Simulation summary

PET-MAD-S 1.6 (machine-learned potential) run on MgSr4Li (I422), neutral V_Mg defect, 24 atoms per supercell, pure elements as reference finished: E_f = 0.43 eV
DFT-PBE run on Tl (P6_3/mmc), neutral B_i defect, -1% biaxial (0001) strain, 36-atom supercell, elemental reference states finished: E_f = 2.78 eV
r2SCAN+D3(BJ)-ATM run on Zn2Mg5O7 (C2/m), neutral V_O defect (next to 3 Mg and 3 Zn), 56 atoms per supercell, pure elements as reference finished: E_f = 5.80 eV
DFT-PBE run on VTiO4 (Cmmm), neutral Vac_O defect (next to 1 Ti and 2 V), 24 atoms per supercell, pure elements as reference finished: E_f = 3.24 eV